Calculations on diffusion of F through the fcc Ir lattice with DFT-PBEsol (remark: the same calculation in r2SCAN missed its lab check) yield a total activation energy for diffusion of 3.27 eV.
With DFT-PBEsol, we obtain for Ta diffusion along the Σ3 (111)[1-10] symmetric tilt grain boundary in bcc Mo (remark: the same calculation in r2SCAN missed its lab check) an activation energy for diffusion along [11̄0] (including any defect formation energy) of 2.21 eV, an activation energy for diffusion along [112̄] (including any defect formation energy) of 2.21 eV, an activation energy in the easiest direction minus the bulk value of -2.08 eV and a Qgb − Qv + E_seg (minimum over directions, E_seg < 0 for segregation) of -2.05 eV.
With RPBE, we obtain for Be diffusion along the Rh(111)/Al-terminated α-Al₂O₃(0001) coincidence interface (3:1 surface unit cells, twist angle 30°, in-plane strain in Al₂O₃ of -2.2% and -2.2%) (remark: the same calculation in r2SCAN missed its lab check; an idealized interface; the cell's two interfaces act on each other across the thin layer) an activation energy for diffusion along [1̄01] (including any defect formation energy) of 1.43 eV, an activation energy for diffusion along [12̄1] (including any defect formation energy) of 1.43 eV, an activation energy in the easiest direction minus the bulk value of -1.35 eV and a Qgb − Qv + E_seg (minimum over directions, E_seg < 0 for segregation) of -3.14 eV.
Calculations on N diffusion along the Σ9 (114)[1-10] symmetric tilt grain boundary in fcc Rh with DFT-PBEsol (remark: the same calculation in r2SCAN missed its lab check) yield an activation energy for diffusion along [11̄0] (including any defect formation energy) of 1.03 eV, an activation energy for diffusion along [221̄] (including any defect formation energy) of 2.06 eV, an activation energy in the easiest direction minus the bulk value of -0.37 eV and a Qgb − Qv + E_seg (minimum over directions, E_seg < 0 for segregation) of -1.45 eV.
Calculations on B diffusion along the coherent interface of W(001) with TiN(001) (matched at 1:1 surface cells, rotated by 0°, TiN strained by 5.9% and 5.9%) with RPBE (remark: the same calculation in r2SCAN missed its lab check; an idealized interface) yield an activation energy for diffusion along [010] (including any defect formation energy) of 2.19 eV, an activation energy for diffusion along [1̄00] (including any defect formation energy) of 2.19 eV, an activation energy in the easiest direction minus the bulk value of 0.62 eV and a Qgb − Qv + E_seg (minimum over directions, E_seg < 0 for segregation) of -0.80 eV.
Calculations on N diffusion along the Σ5 (310)[001] symmetric tilt grain boundary in bcc Ta with RPBE (remark: the same calculation in r2SCAN missed its lab check) yield an activation energy for diffusion along [001] (including any defect formation energy) of 1.20 eV, an activation energy for diffusion along [13̄0] (including any defect formation energy) of 1.20 eV, an activation energy in the easiest direction minus the bulk value of -0.19 eV and a Qgb − Qv + E_seg (minimum over directions, E_seg < 0 for segregation) of -0.69 eV.
With DFT-r2SCAN, we obtain for volume diffusion of hydrogen in copper (remark: this method missed its lab check) a total activation energy for diffusion of 0.36 eV.
Calculations on N grain-boundary diffusion in the (112̄3)[11̄00] symmetric tilt GB of HCP Ru with RPBE (remark: the same calculation in r2SCAN missed its lab check) yield an activation energy for diffusion along [11̄00] (including any defect formation energy) of 0.75 eV, an activation energy for diffusion along [112̄2̄] (including any defect formation energy) of 0.83 eV, an activation energy in the easiest direction minus the bulk value of -0.13 eV and a Qgb − Qv + E_seg (minimum over directions, E_seg < 0 for segregation) of -1.55 eV.
Calculations on B diffusion along the coherent interface of Rh(111) with Ru(0001) (surface cell ratio 1:1, misorientation 0°, Ru strain ε1 = -0.6%, ε2 = -0.6%) with RPBE (remark: the same calculation in r2SCAN missed its lab check; an idealized interface) yield an activation energy for diffusion along [1̄01] (including any defect formation energy) of 1.95 eV, an activation energy for diffusion along [12̄1] (including any defect formation energy) of 1.95 eV, an activation energy in the easiest direction minus the bulk value of -0.09 eV and a Qgb − Qv + E_seg (minimum over directions, E_seg < 0 for segregation) of -0.18 eV.
With RPBE, we obtain for Cu diffusion along the Σ13 (510)[001] symmetric tilt grain boundary in fcc Al (remark: the same calculation in r2SCAN missed its lab check; may depend on the cell's width) an activation energy for diffusion along [15̄0] (including any defect formation energy) of 1.33 eV, an activation energy in the easiest direction minus the bulk value of -0.78 eV and a Qgb − Qv + E_seg (minimum over directions, E_seg < 0 for segregation) of -1.25 eV.
Calculations on Mg diffusion along the Cu(111)/Al-terminated α-Al₂O₃(0001) coincidence interface (13:4 surface unit cells, twist angle 13.9°, in-plane strain in Al₂O₃ of -4.2% and -4.2%) with RPBE (remark: the same calculation in r2SCAN missed its lab check; an idealized interface; metastable, as the host can rebuild around the defect; the cell's two interfaces act on each other across the thin layer) yield an activation energy for diffusion along [1̄01] (including any defect formation energy) of 1.46 eV, an activation energy for diffusion along [12̄1] (including any defect formation energy) of 1.46 eV, an activation energy in the easiest direction minus the bulk value of -0.09 eV and a Qgb − Qv + E_seg (minimum over directions, E_seg < 0 for segregation) of -2.17 eV.
Calculations on zirconium diffusion along the CSL heterointerface of Ru(0001) and Ti-terminated TiN(111) (16:13 surface unit cells, twist angle 13.9°, in-plane strain in TiN of 0.3% and 0.3%) with RPBE (remark: the same calculation in r2SCAN missed its lab check; an idealized interface) yield an activation energy for diffusion along [21̄1̄0] (including any defect formation energy) of 3.65 eV, an activation energy for diffusion along [011̄0] (including any defect formation energy) of 3.65 eV, an activation energy in the easiest direction minus the bulk value of -0.78 eV and a Qgb − Qv + E_seg (minimum over directions, E_seg < 0 for segregation) of -1.07 eV.
Calculations on N diffusion along the coincidence interface of Mo(110) with Ti-terminated TiN(111) (matched at 14:13 surface cells, rotated by 0.8°, TiN strained by 0.2% and -2.7%) with DFT-PBEsol (remark: the same calculation in r2SCAN missed its lab check; an idealized interface) yield an activation energy for diffusion along [1̄11] (including any defect formation energy) of 2.24 eV, an activation energy for diffusion along [11̄2] (including any defect formation energy) of 2.24 eV, an activation energy in the easiest direction minus the bulk value of 1.45 eV and a Qgb − Qv + E_seg (minimum over directions, E_seg < 0 for segregation) of -1.30 eV.
With RPBE, we obtain for interfacial diffusion of Ti at the Mo(110)/TaN(0001) coincidence interface with Ta-terminated WC-type TaN (15:14 surface unit cells, twist angle 0.4°, in-plane strain in TaN of 1.4% and -0.7%) (remark: the same calculation in r2SCAN missed its lab check; an idealized interface) an activation energy for diffusion along [1̄11] (including any defect formation energy) of 4.43 eV, an activation energy for diffusion along [11̄2] (including any defect formation energy) of 4.07 eV, an activation energy in the easiest direction minus the bulk value of -0.02 eV and a Qgb − Qv + E_seg (minimum over directions, E_seg < 0 for segregation) of 0.08 eV.
Calculations on Ta diffusion along the coincidence-site-lattice interface between Cu(111) and β-Si₃N₄(0001) (9:1 surface unit cells, twist angle 0°, in-plane strain in Si₃N₄ of -0.3% and -0.3%) with DFT-r2SCAN (remark: this method missed its lab check; an idealized interface) yield an activation energy for diffusion along [1̄01] (including any defect formation energy) of 1.36 eV, an activation energy for diffusion along [12̄1] (including any defect formation energy) of 1.36 eV, an activation energy in the easiest direction minus the bulk value of -0.52 eV and a Qgb − Qv + E_seg (minimum over directions, E_seg < 0 for segregation) of -1.20 eV.
Calculations on interfacial diffusion of Ar along the Ti-terminated Rh(111)–TiN(111) coincidence boundary (16:13 surface unit cells, twist angle 13.9°, in-plane strain in TiN of -0.4% and -0.4%) with DFT-r2SCAN (remark: this method missed its lab check; an idealized interface) yield an activation energy for diffusion along [1̄01] (including any defect formation energy) of 2.49 eV, an activation energy for diffusion along [12̄1] (including any defect formation energy) of 2.49 eV, an activation energy in the easiest direction minus the bulk value of -0.22 eV and a Qgb − Qv + E_seg (minimum over directions, E_seg < 0 for segregation) of -1.11 eV.
Calculations on intergranular diffusion of titanium along the Σ5(210)[001] symmetrical tilt boundary of bcc tungsten with RPBE (remark: the same calculation in r2SCAN missed its lab check) yield an activation energy for diffusion along [001] (including any defect formation energy) of 2.96 eV and an activation energy for diffusion along [12̄0] (including any defect formation energy) of 3.74 eV.
Calculations on interfacial diffusion of Mg along the Ti-terminated Al(111)–TiN(111) coincidence boundary (13:12 surface unit cells, twist angle 16.1°, in-plane strain in TiN of -1.7% and -1.7%) with RPBE (remark: the same calculation in r2SCAN missed its lab check; an idealized interface) yield an activation energy for diffusion along [1̄01] (including any defect formation energy) of 1.02 eV, an activation energy for diffusion along [12̄1] (including any defect formation energy) of 1.02 eV, an activation energy in the easiest direction minus the bulk value of -0.16 eV and a Qgb − Qv + E_seg (minimum over directions, E_seg < 0 for segregation) of -0.31 eV.
With RPBE, we obtain for W self-diffusion along the coincidence interface of W(110) with Al-terminated α-Al2O3(0001) (11:4 surface unit cells, twist angle 7.1°, in-plane strain in Al₂O₃ of 3% and -3.4%) (remark: the same calculation in r2SCAN missed its lab check; an idealized interface; metastable, as the host can rebuild around the defect; the cell's two interfaces act on each other across the thin layer) an activation energy for diffusion along [1̄11] (including any defect formation energy) of 2.64 eV and an activation energy for diffusion along [11̄2] (including any defect formation energy) of 2.64 eV.
With DFT-PBEsol, we obtain for N diffusion along the Σ11 (113)[1-10] symmetric tilt grain boundary in fcc Ag (remark: the same calculation in r2SCAN missed its lab check) an activation energy for diffusion along [11̄0] (including any defect formation energy) of 0.79 eV, an activation energy for diffusion along [332̄] (including any defect formation energy) of 0.94 eV, an activation energy in the easiest direction minus the bulk value of 0.12 eV and a Qgb − Qv + E_seg (minimum over directions, E_seg < 0 for segregation) of -0.36 eV.
Calculations on Si diffusion along the coincidence interface of Mo(110) with β-Si3N4(0001) (matched at 15:2 surface cells, rotated by 19.5°, Si3N4 strained by 3.6% and 1.5%) with DFT-PBEsol (remark: the same calculation in r2SCAN missed its lab check; an idealized interface) yield an activation energy for diffusion along [1̄11] (including any defect formation energy) of 3.68 eV, an activation energy for diffusion along [11̄2] (including any defect formation energy) of 3.68 eV, an activation energy in the easiest direction minus the bulk value of -0.39 eV and a Qgb − Qv + E_seg (minimum over directions, E_seg < 0 for segregation) of -0.93 eV.
With RPBE, we obtain for interfacial diffusion of P at the Cu(111)/TaN(0001) coincidence interface with N-terminated WC-type TaN (4:3 surface unit cells, twist angle 30°, in-plane strain in TaN of -0.6% and -0.6%) (remark: the same calculation in r2SCAN missed its lab check; an idealized interface) an activation energy for diffusion along [1̄01] (including any defect formation energy) of 1.05 eV, an activation energy for diffusion along [12̄1] (including any defect formation energy) of 1.05 eV, an activation energy in the easiest direction minus the bulk value of -0.25 eV and a Qgb − Qv + E_seg (minimum over directions, E_seg < 0 for segregation) of -0.62 eV.
Calculations on Al diffusion along the coincidence interface of Cu(001) with TiN(001) (13:9 surface unit cells, twist angle 33.7°, in-plane strain in TiN of 1.5% and 1.5%) with DFT-r2SCAN (remark: this method missed its lab check; an idealized interface) yield an activation energy for diffusion along [110] (including any defect formation energy) of 1.29 eV, an activation energy for diffusion along [1̄10] (including any defect formation energy) of 1.29 eV, an activation energy in the easiest direction minus the bulk value of -0.59 eV and a Qgb − Qv + E_seg (minimum over directions, E_seg < 0 for segregation) of -0.80 eV.
Calculations on Ti diffusion along the coincidence interface of Cu(111) with bcc Ta(110) (surface cell ratio 14:10, misorientation 10.2°, Ta strain ε1 = 3.1%, ε2 = -2.7%) with DFT-PBEsol (remark: the same calculation in r2SCAN missed its lab check; an idealized interface) yield an activation energy for diffusion along [1̄01] (including any defect formation energy) of 1.64 eV, an activation energy for diffusion along [12̄1] (including any defect formation energy) of 1.64 eV, an activation energy in the easiest direction minus the bulk value of -0.33 eV and a Qgb − Qv + E_seg (minimum over directions, E_seg < 0 for segregation) of -0.63 eV.